Calculated properties

crystal & space group & functional & result \\
\hline
Ru3Ti2Ta & No. 123 & DFT (r2SCAN) & density of states within about 0.2 eV of the Fermi level 0.539 states/eV per atom \\
NiIrCaP2 & No. 119 & hybrid DFT (HSE06) & density of states within about 0.2 eV of the Fermi level 0.321 states/eV per atom; elastic constant C11 214.2 GPa; elastic constant C12 73.68 GPa; elastic constant C13 93.75 GPa; elastic constant C33 260.9 GPa; elastic constant C44 86.64 GPa \\